[r2SCAN+rVV10] melt-quenched amorphous aluminum lanthanum silicon oxide (Al0.84La0.08Si0.08O1.54) (remark: a learned potential made the glass): harmonic lattice specific heat C_V at 500 K = 0.869 J g⁻¹ K⁻¹, harmonic lattice specific heat C_V at 600 K = 0.915 J g⁻¹ K⁻¹
[r2SCAN+rVV10] melt-quenched amorphous SiBON (33.3 at.% Si, 6.3 at.% B, 29 at.% O and 31.4 at.% N) (remark: a learned potential made the glass): clamped-ion relative permittivity = 3.13, static relative permittivity = 6.01
[HSE] melt-quenched amorphous Si3N4, point defect Tl_Si, mean over sites (remark: this method missed its lab check in oxides; a learned potential made the glass; only 1 of 6 sites gave a value): vertical CTL (0 → -1) vs. VBM = 1.88 eV, vertical (Franck–Condon) 0 → -1 transition level below the CBM = 2.04 eV
[r2SCAN+rVV10] melt-quenched amorphous C:H (42 at.% H, density 2.461 g/cm³) (remark: a learned potential made the glass; the glass is under strong stress): Cahill–Pohl κ_min at 300 K = 2.1 W m⁻¹ K⁻¹, high-temperature k_min from the Cahill model = 5.6 W m⁻¹ K⁻¹, longitudinal sound speed c_L = 13.7 km s⁻¹, shear wave speed = 7.82 km s⁻¹
[r2SCAN+rVV10] amorphous Al65Na35 oxide (remark: a learned potential made the glass; this method failed its lab check; its conductivities tend to be low): κ at 300 K in the Allen-Feldman model = 1.07 W m⁻¹ K⁻¹, thermal diffusivity α at 300 K = 0.474 mm²/s
[r²SCAN] amorphous W60Ir40 (remark: a learned potential made the glass; not converged): Seebeck coefficient α (T = 300 K) = 3.4 μV/K
[r2SCAN+rVV10] amorphous Hf35Sr23Zr22Al20 oxide (remark: a learned potential made the glass): mass density = 6.188 g/cc, Young's modulus = 115.009 GPa, average cation coordination = 6.040, average distance between bonded atoms = 2.197 Å, formation energy relative to the pure elements = -3.549 eV/atom
[HSE] amorphous ZrO2, Mo on Zr's site (remark: this method missed its lab check; a learned potential made the glass): spread (1σ) across sites of the vertical defect level above E_v for charge +2 to +1 = 0.20 eV, spread (1σ) across sites of the vertical defect level above E_v for charge +1 to +2 = 0.13 eV, spread (1σ) across sites of the vertical defect level above E_v for charge +1 to 0 = 0.21 eV, spread (1σ) across sites of the vertical defect level above E_v for charge 0 to +1 = 0.21 eV, spread (1σ) across sites of the vertical defect level above E_v for charge 0 to -1 = 0.28 eV, spread (1σ) across sites of the vertical defect level above E_v for charge -1 to 0 = 0.25 eV
[r2SCAN+rVV10] melt-quenched amorphous hafnium yttrium silicon oxide (Hf0.48Y0.33Si0.19O1.835) (remark: a learned potential made the glass): average BEC of Hf = 4.77 e, average BEC of O = -2.29 e, average BEC of Si = 3.45 e, average BEC of Y = 3.83 e
[HSE] melt-quenched amorphous silicon lanthanum tantalum aluminum oxide (Si0.48La0.27Ta0.2Al0.05O1.94) (remark: a learned potential made the glass): computed energy gap including band tails = 5.553 eV
[r2SCAN+rVV10] melt-quenched amorphous Se-Te-Ge-Sb (29 at.% Te, 27 at.% Ge and 10 at.% Sb, balance Se) (remark: a learned potential made the glass; this method failed its lab check; its conductivities tend to be low): Allen-Feldman thermal conductivity at 100 K = 0.130 W m⁻¹ K⁻¹, Allen-Feldman thermal conductivity at 150 K = 0.136 W m⁻¹ K⁻¹, Allen-Feldman thermal conductivity at 200 K = 0.139 W m⁻¹ K⁻¹, Allen-Feldman thermal conductivity at 250 K = 0.140 W m⁻¹ K⁻¹, Allen-Feldman thermal conductivity at 400 K = 0.141 W m⁻¹ K⁻¹, Allen-Feldman thermal conductivity at 500 K = 0.141 W m⁻¹ K⁻¹
[r2SCAN+rVV10] melt-quenched amorphous HfAlON (20.5 at.% Hf, 19.7 at.% Al, 38.3 at.% O and 21.5 at.% N) (remark: a learned potential made the glass): mass density = 7.26 g/cc